First-principles data

Q: What does DFT-HSE06 give for a Ga dangling bond (backed by three N) with added SH near the interface of Si3N4 on the polar faces of GaN (0.6 Å into the GaN from interface 1, the Ga face, (0001), of GaN against Si3N4) (remark: one site in one model; a metastable level; the glass itself may hold the carrier; a lower structure may be missing; a nearby site is lower; a lower state of another sort isn't counted; this method missed its lab check)?
A: The Fermi level position above the GaN VBM where the stable charge state changes between +1 and 0 is 0.82 eV.

Task: estimate the DFT-HSE06 result for an N vacancy plus H close to the interface between Al2O3 and the (0001) face of GaN (0.9 Å from the Al2O3/N-face GaN(000-1) interface (interface 2), on the GaN side) (remark: one site in one model; the passivant doesn't stay bonded at the defect; an unsure charge correction; this method missed its lab check).
Answer: Fermi level position above the GaN VBM where the stable charge state changes between +4 and +2 0.76 eV and Fermi level position above the GaN VBM where the stable charge state changes between +2 and 0 2.69 eV

Task: estimate the DFT-r2SCAN result for the nitrogen-vacancy–fluorine complex near the interface of SiO2-capped polar GaN (5.9 Å from the SiO2/N-face GaN(000-1) interface (interface 2), on the GaN side) (remark: one site in one model; a metastable level in HSE06; the same calculation in HSE06 missed its lab check).
Answer: Fermi level position above the GaN VBM where the stable charge state changes between +2 and +1 2.33 eV and Fermi level position above the GaN VBM where the stable charge state changes between +1 and 0 1.88 eV

Q: What does TASK give for an N vacancy plus H close to the interface between HfO2 and the (0001) face of GaN (1.5 Å from the HfO2/Ga-face GaN(0001) interface (interface 1), on the GaN side) (remark: one site in one model; a metastable level in HSE06; the passivant doesn't stay bonded at the defect; includes a wider rearrangement of the stack; its depth differs with its charge; the same calculation in HSE06 missed its lab check)?
A: The Fermi level position above the GaN VBM where the stable charge state changes between +4 and +3 is 2.42 eV, the Fermi level position above the GaN VBM where the stable charge state changes between +3 and +2 is 0.88 eV and the Fermi level position above the GaN VBM where the stable charge state changes between +2 and +1 is 3.09 eV.

Q: What does DFT-HSE06 give for a Ga vacancy near the interface of Al2SiO5 on GaN(0001) (6.1 Å into the GaN from interface 1, the Ga face, (0001), of GaN against Al2SiO5, at a site bonded to 4 N) (remark: one site in one model; a metastable level; a broken-symmetry spin state; this method missed its lab check)?
A: The Fermi level position above the GaN VBM where the stable charge state changes between +1 and 0 is 0.69 eV, the CTL (+1/0) depth below the GaN CBM is 2.52 eV, the thermodynamic charge-state transition energy (+1/0) measured from the valence band top of amorphous Al2SiO5 is 1.47 eV and the trap depth below the conduction band of amorphous Al2SiO5, +1/0 transition is 4.24 eV.

Q: What does DFT-r2SCAN give for a near-interface V_Al in a pseudomorphic Al0.25Ga0.75N/GaN(0001) heterostructure (1.0 Å into the Al0.25Ga0.75N from interface 2, the N-face (000-1) of GaN against Al0.25Ga0.75N, site bonded to 4 N) (remark: one site in one model; a metastable level in HSE06; the defect moves or rebonds away from this site; the same calculation in HSE06 missed its lab check)?
A: The Fermi level position above the GaN VBM where the stable charge state changes between +3 and +2 is 0.37 eV.